MACE-MPA-0 (machine-learned potential) predicts that Ba₂CaMgPt₄Ga₄ (C2/m, monoclinic) has a formation energy of -0.80 eV/atom. SevenNet-l3i5+D3(BJ) (machine-learned potential) gives a 2D slab of SnAu₂F₈ (P1̄, triclinic) (thickness 1 layer) a formation energy of -1.52 eV/atom.